formula; space group; case; method; remark; result
Sn2Al2GaRhSc3; -; (010) film, ~12 Å thick ({10-10} of the parent hexagonal lattice), outermost Sc replaced by Mg; PBEsol+DMFT; -; "largest long-lived d-shell local moment in the paramagnetic state 0.040 μB; maximum instantaneous local moment of a d shell 1.129 μB; mass enhancement factor 1.014"
Cr6HfP4; P-6m2; -; PBEsol+DMFT; -; "largest long-lived d-shell local moment in the paramagnetic state 0.749 μB; maximum instantaneous local moment of a d shell 2.091 μB"
Ta3NbCo8; P3m1; -; PBEsol+DMFT; -; "largest long-lived d-shell local moment in the paramagnetic state 0.292 μB; maximum instantaneous local moment of a d shell 1.748 μB"
V2Te3; R-3; -; PBEsol+DMFT; not the ground state; "largest long-lived d-shell local moment in the paramagnetic state 2.173 μB; maximum instantaneous local moment of a d shell 2.666 μB; mass enhancement factor 4.287"
SnMnY2O6; R3; V_O^{0} defect (site 2 of 2), supercell size: 40 atoms; PBEsol+DMFT; -; "largest long-lived d-shell local moment in the paramagnetic state 4.828 μB; maximum instantaneous local moment of a d shell 4.846 μB"
Cr2FeSe4; C2/m; -; PBEsol+DMFT; -; "largest long-lived d-shell local moment in the paramagnetic state 3.237 μB; maximum instantaneous local moment of a d shell 3.465 μB"
Cr3Hf3As2P; P-6; -; PBEsol+DMFT; -; "largest long-lived d-shell local moment in the paramagnetic state 0.455 μB; maximum instantaneous local moment of a d shell 1.993 μB; mass enhancement factor 1.404"
ZrNbNi2Ge4; P4mm; -; PBEsol+DMFT; -; "largest long-lived d-shell local moment in the paramagnetic state 0.159 μB; maximum instantaneous local moment of a d shell 1.735 μB; mass enhancement factor 1.298"
GaV2C MAX phase; -; Br_C defect, 1 in every 8 substituted; PBEsol+DMFT; -; "largest long-lived d-shell local moment in the paramagnetic state 0.326 μB; maximum instantaneous local moment of a d shell 1.854 μB"
MoCuO4-III; -; -; PBEsol+DMFT; not the ground state; "largest long-lived d-shell local moment in the paramagnetic state 0.904 μB; maximum instantaneous local moment of a d shell 0.973 μB"
Fe3Mn; P4/mmm; Cr_Mn defect, 25% Cr doping; PBEsol+DMFT; -; "largest long-lived d-shell local moment in the paramagnetic state 1.890 μB; maximum instantaneous local moment of a d shell 2.645 μB"
Fe3Sn; P63/mmc; Cr substituting for Sn, 1 in 6; PBEsol+DMFT; -; "largest long-lived d-shell local moment in the paramagnetic state 1.628 μB; maximum instantaneous local moment of a d shell 2.525 μB"